{"formula": "β-Si3N4", "case": "native silicon interstitial, charge state -1, Cs symmetry", "xc": "HSE06 at r²SCAN's lattice", "Si–N bond length at the defect [angstrom]": 2.085}
{"formula": "cubic BN", "case": "silicon replacing boron adjacent to a boron vacancy, charge state -1, Cs symmetry", "xc": "PBEsol at r²SCAN's lattice", "length of the shortest Si–N bond at the defect center [angstrom]": 1.623}
{"formula": "bare Rh(111)", "case": "Si atom (in C4H13NSi2; bonded to N and C, and to 3 Rh of the surface) of reacted SiMe3(NHSiMe3) (split into C4H13NSi2 (on Rh) and 2 × CH3 (on Rh)), coverage 1.01 per nm²", "xc": "r²SCAN+rVV10", "remark": "other products may be lower", "bond distance R(Si–N) [angstrom]": 1.80, "bond distance R(Si–C) [angstrom]": 1.88, "closest Si–Rh contact distance to the surface [angstrom]": 2.27, "largest Si(adsorbate)–Rh(surface) bond distance [angstrom]": 2.63, "height h above the top non-H atom of the adsorbate-free slab [angstrom]": 1.9}
{"formula": "clean Mo(110)", "case": "Si atom (bonded to N and 3 C; one of 2 alike) of intact adsorbed SiMe3(NHSiMe3), coverage 0.89 × 10¹⁴ cm⁻²", "xc": "r²SCAN+rVV10", "bond distance R(Si–N) [angstrom]": 1.79, "smallest bond length d(Si–C) [angstrom]": 1.86, "largest bonded Si–C distance [angstrom]": 1.88, "height h above the top non-H atom of the adsorbate-free slab [angstrom]": 3.6}
{"formula": "Ru(0001) surface with a 1/4 ML p(2×2) oxygen adlayer in hcp hollow sites", "case": "Si atom (in C6H18N3Si; bonded to 3 N, and to O of the surface) of reacted SiH(NMe2)3 (split into C6H18N3Si (on O) and H (on Ru)), coverage 0.99 × 10¹⁴ cm⁻²", "xc": "r²SCAN+rVV10", "remark": "other products may be lower", "bond distance R(Si–N) [angstrom]": 1.71, "Si–O bond length to the surface [angstrom]": 1.67, "height h above the top non-H atom of the adsorbate-free slab [angstrom]": 1.9}
{"formula": "silicon (100) surface (2×1) whose dimers each carry one hydrogen atom and one NH2 group, with all the groups on the same side of the row", "case": "surface Si atom (bonded to N and 2 Si, and to O of the adsorbate; 1.5 Å below the adsorbate-free surface's top heavy atom) beside reacted acetylacetone (enol) (inserted into a surface Si-Si bond), coverage 0.85 × 10¹⁴ cm⁻²", "xc": "r²SCAN+rVV10", "remark": "other products may be lower", "bond distance R(Si–N) [angstrom]": 1.71, "r(Si-Si) [angstrom]": 2.36, "Si–O bond length to the adsorbate [angstrom]": 1.67}
{"formula": "hydroxylated (-111) face of monoclinic-phase HfO2 bearing 2.3 terminal and 2.3 bridging OH groups per square nanometer", "case": "Si atom (bonded to N and 3 C) of intact adsorbed trimethyl(pyrrolidino)silane, coverage 0.76 × 10¹⁴ cm⁻²", "xc": "r²SCAN+rVV10", "bond distance R(Si–N) [angstrom]": 1.83, "smallest bond length d(Si–C) [angstrom]": 1.87, "largest bonded Si–C distance [angstrom]": 1.88, "height h above the top non-H atom of the adsorbate-free slab [angstrom]": 2.0}
{"formula": "Ir(111)-(2×2) with 0.25 ML of O in fcc sites", "case": "Si atom (in C4H12NSi; bonded to N and 2 C, and to O of the surface) of reacted SiMe3(NMe2) (split into C4H12NSi (on Ir and O) and CH3 (on O)), coverage 0.98 × 10¹⁴ cm⁻²", "xc": "r²SCAN+rVV10", "remark": "other products may be lower", "bond distance R(Si–N) [angstrom]": 1.81, "smallest bond length d(Si–C) [angstrom]": 1.85, "largest bonded Si–C distance [angstrom]": 1.87, "Si–O bond length to the surface [angstrom]": 1.67, "height h above the top non-H atom of the adsorbate-free slab [angstrom]": 2.0}
{"formula": "clean Cu(111)", "case": "Si atom (bonded to 2 N and 2 C) of intact adsorbed SiMe2(NMe2)2, coverage 1.14 × 10¹⁴ cm⁻²", "xc": "r²SCAN+rVV10", "bond distance R(Si–N) [angstrom]": 1.78, "smallest bond length d(Si–C) [angstrom]": 1.86, "largest bonded Si–C distance [angstrom]": 1.87, "height h above the top non-H atom of the adsorbate-free slab [angstrom]": 3.3}
{"formula": "bare W(110)", "case": "Si atom (in C5H16NSi2; bonded to N and 2 C, and to 2 W of the surface) of reacted SiMe3(NHSiMe3) (split into C5H16NSi2 (on W) and CH3 (on W)), coverage 0.88 per nm²", "xc": "r²SCAN+rVV10", "remark": "other products may be lower", "bond distance R(Si–N) [angstrom]": 1.82, "bond distance R(Si–C) [angstrom]": 1.90, "closest Si–W contact distance to the surface [angstrom]": 2.67, "largest Si(adsorbate)–W(surface) bond distance [angstrom]": 3.06, "height h above the top non-H atom of the adsorbate-free slab [angstrom]": 2.3}